ZrV4W (F-43m) was studied in r²SCAN+SOC, where its theoretical band gap E_g equals 0.00 eV.
ordered LuP0.75Sb0.25 (Cmmm) was studied in DFT-PBEsol (remark: without LO-TO splitting), where its top zone-centre optical mode equals 309 1/cm.